Computed values

## amorphous SiO2 with 4.1 Si-CH3 per nm², Hf atom (in HfI3; bonded to 3 I, and to O of the surface) of reacted HfI4 (split into HfI3 (on O) and I (on Si)), coverage 0.69 per nm²
r2SCAN ΔSCF on r2SCAN+rVV10 geometries results
remark: its lab check passed, but had no case like this; one small patch, and a learned potential made the glass; its calibration, in a metal, may not carry over; other products may be lower; less sure for a transition metal in a compound
binding energy Eb of the hafnium 4f7/2 level with respect to the vacuum level of the surface without adsorbates (calibrated to one measured line): 22.12 eV

## hydroxylated monoclinic HfO2(-111) surface (2.3 terminal OH/nm², 2.3 bridging OH/nm²), surface Hf atom (bonded to 6 O and H; 1.7 Å below the adsorbate-free surface's top heavy atom) beside reacted Ta(NMe2)5 (turned into C10H31N5Ta (with H from the slab, on Hf and O)), surface concentration Γ = 0.76 nm⁻²
PBEsol ΔSCF on r2SCAN+rVV10 geometries results
remark: its lab check passed, but had no case like this; its calibration, in a metal, may not carry over; other products may be lower; less sure, as electrons probably drifted into a level that the hole pulls down; less sure for a transition metal in a compound
binding energy Eb of the hafnium 4f7/2 level with respect to the vacuum level of the surface without adsorbates (calibrated to one measured line): 21.10 eV

## bare Ru(0001) slab, Hf atom (in C10H10ClHf; bonded to 10 C and Cl, and to 3 Ru of the surface) of reacted HfCp2Cl2 (split into C10H10ClHf (on Ru) and Cl (on Ru)), surface concentration Γ = 0.99 nm⁻²
RPBE ΔSCF on r2SCAN+rVV10 geometries results
remark: its lab check passed, but had no case like this; its calibration, in a metal, may not carry over; other products may be lower; less sure for a transition metal in a compound
EB(Hf 4f7/2) (EF = 0, calibrated to one experimental line): 15.55 eV

## TiSi2(001) (Strukturbericht C54, clean surface), Hf atom (bonded to 4 Cl, and to 2 Si and 2 Ti of the surface) of intact adsorbed HfCl4, surface concentration Γ = 0.64 nm⁻²
r2SCAN ΔSCF on r2SCAN+rVV10 geometries results
remark: its lab check passed, but had no case like this; the thin slab distorts; the surface is metastable, as it has a lower form; partly dissociated, with a bond stretched by over 18%; its calibration, in a metal, may not carry over; less sure for a transition metal in a compound
EB(Hf 4f7/2) (EF = 0, calibrated to one experimental line): 15.24 eV

## hydroxyl-terminated α-Al2O3(0001) at a bridging OH coverage of 15.3 nm⁻², Hf atom (in Cl2Hf; bonded to 2 Cl, and to 4 O of the surface) of the adsorbed product of the step O-H* + O-HfCl3* → (O)2HfCl2* + HCl (earlier: HfCl4 binds at O-H and loses Cl as HCl), surface concentration Γ = 0.73 nm⁻²
r2SCAN ΔSCF on r2SCAN+rVV10 geometries results
remark: its lab check passed, but had no case like this; its calibration, in a metal, may not carry over; the product may have lower forms; less sure for a transition metal in a compound
binding energy Eb of the hafnium 4f7/2 level with respect to the vacuum level of the surface without adsorbates (calibrated to one measured line): 20.55 eV

## amorphous InGaZnO4 with 6.9 OH per nm², Hf atom (bonded to 3 N and 5 C, and to O of the surface) of intact adsorbed HfCp(NMe2)3, coverage 0.86 per nm²
r2SCAN ΔSCF on r2SCAN+rVV10 geometries results
remark: its lab check passed, but had no case like this; one small patch, and a learned potential made the glass; the surface is metastable, as it has a lower form; its calibration, in a metal, may not carry over; less sure for a transition metal in a compound
binding energy Eb of the hafnium 4f7/2 level with respect to the vacuum level of the surface without adsorbates (calibrated to one measured line): 20.87 eV

## β-Si3N4(0001) termination carrying 6.0 NH2 + 6.0 NH per nm², Hf atom (in H4HfN2; bonded to 2 N, and to 4 N of the surface) of the adsorbed product of the step N-H* + N-Hf(NH2)3* → (N)2Hf(NH2)2* + NH3 (earlier: HfCl4 binds at N-H and loses Cl as HCl, then NH3 replaces the grafted group's Cl with NH2, releasing HCl (three times)), surface concentration Γ = 0.67 nm⁻²
r2SCAN ΔSCF on r2SCAN+rVV10 geometries results
remark: its lab check passed, but had no case like this; its calibration, in a metal, may not carry over; the product may have lower forms; less sure for a transition metal in a compound
binding energy Eb of the hafnium 4f7/2 level with respect to the vacuum level of the surface without adsorbates (calibrated to one measured line): 19.41 eV